CdBe4SSe4 in Imm2 was studied in PET-MAD-S 1.6 (machine-learned potential), where its average volume per atom equals 18.5 Å3/atom.